{"formula": "GdTl", "sg": "P4/mmm", "xc": "r2SCAN", "permittivity at 633 nm (ε1)": 2.9, "permittivity at 633 nm (ε2)": 20}
{"formula": "Ta3Mn2Rh", "sg": "P4/mmm", "xc": "r2SCAN", "permittivity at 633 nm (ε1)": 10, "permittivity at 633 nm (ε2)": 28}
{"formula": "Ni7GaSb2As2", "sg": "I4/mmm", "xc": "r2SCAN", "permittivity at 633 nm (ε1)": -8.6, "permittivity at 633 nm (ε2)": 20}
{"formula": "tetragonal NbRh3Al2", "sg": "P4/mmm, no. 123", "xc": "r2SCAN", "permittivity at 633 nm (ε1)": 3.4, "permittivity at 633 nm (ε2)": 22}
{"formula": "orthorhombic La4PtAg3", "sg": "Pmm2, no. 25", "xc": "r2SCAN", "permittivity at 633 nm (ε1)": -5.7, "permittivity at 633 nm (ε2)": 9.5}
{"formula": "tetragonal PtAuGa4", "sg": "P4/mmm, no. 123", "xc": "r2SCAN", "permittivity at 633 nm (ε1)": -12, "permittivity at 633 nm (ε2)": 9.8}
{"formula": "tetragonal Ba2MgAu7", "sg": "P-4m2, no. 115", "xc": "r2SCAN", "permittivity at 633 nm (ε1)": -6.5, "permittivity at 633 nm (ε2)": 10}
{"formula": "Heusler Co2NbAl", "sg": "Fm-3m", "xc": "r2SCAN", "permittivity at 633 nm (ε1)": 30, "permittivity at 633 nm (ε2)": 13}
{"formula": "tetragonal TaCo2Ru", "sg": "P4/mmm, no. 123", "xc": "r2SCAN", "permittivity at 633 nm (ε1)": 6.9, "permittivity at 633 nm (ε2)": 35}
{"formula": "orthorhombic Zr3Zn11", "sg": "Immm, no. 71", "xc": "r2SCAN", "permittivity at 633 nm (ε1)": -1.4, "permittivity at 633 nm (ε2)": 18}
{"formula": "YScIr4", "sg": "F-43m", "xc": "r2SCAN", "permittivity at 633 nm (ε1)": -6.4, "permittivity at 633 nm (ε2)": 56}
{"formula": "Ba3Pt2Sb3", "sg": "Cmcm", "xc": "r2SCAN+rVV10", "permittivity at 633 nm (ε1)": 6.7, "permittivity at 633 nm (ε2)": 15}